[transition-state theory on PBEsol with r²SCAN+rVV10's prefactor] Sn adatom at a close-packed Mo(110) step (remark: the same calculation in r2SCAN+rVV10 missed its lab check on barriers): jump rate per path over the step edge to the lower terrace at 25 °C = 0.0066 s⁻¹, jump rate per path over the step edge to the lower terrace at 100 °C = 5.3 s⁻¹, jump rate per path over the step edge to the lower terrace at 250 °C = 11000 s⁻¹, jump rate per path over the step edge to the lower terrace at 400 °C = 750000 s⁻¹